Formula, Symmetry, Case, Method, Result
WMo2Ru5, #42, -, PET-OMat-S (machine-learned potential), bulk modulus 274 GPa
SnPt3Se8, #164, "niobium substitutional on platinum (site 1 of 2), 1-in-9 replacement", MS-PBEl, density of states within about 0.4 eV of the Fermi level 0.175 states/eV per atom
LaPtSi2, Cmcm, -, PET-OMat-S (machine-learned potential), volume 19.8 Å³ per atom
K2NiF4-type Ca2SiO4, -, "palladium substitutional on calcium, 10% Pd substitution", PBEsol, net spin moment of the cell 1.999 μB; largest spin moment on one atom 1.207 μB
NbIr, #51, -, r²SCAN, formation energy -0.59 eV per atom
ordered CdS0.8Se0.2, #166, -, r²SCAN, lattice constant a 3.889 Å; lattice constant c 47.64 Å
MgCo3Al2(110), #123, 8.1-Å-thick slab, PBEsol, mean distance to the nearest neighbour 2.429 Å; distance between the film's outermost nuclei 6.756 Å; shortest distance between two atoms 2.325 Å
Sn2WMo2S10, #1, "bismuth substitutional on tin, 1-in-4 replacement", TASK, calculated widest gap near the Fermi level 0.253 eV; calculated gap between filled and empty levels 0.000 eV
V2NiRh, #63, -, PBEsol, density of states within about 0.4 eV of the Fermi level 1.090 states/eV per atom; energy of mixing from VRh and VNi in the Cmmm structure 11.14 meV/atom
PtSn2Nb2S10, #8, "sheet, 1-layer", r2SCAN+D3(BJ), formation energy -0.71 eV per atom
ordered ZrPtSe3.5Te0.5, #156, "scandium substitutional on zirconium (site 1 of 2), 1-in-6 replacement", r2SCAN+D3(BJ), density of states within about 0.4 eV of the Fermi level 0.144 states/eV per atom
ordered Mg0.4Cd0.6S0.8Te0.2(11-20), #160, 4.2-Å-thick slab, r²SCAN, electron affinity 3.44 eV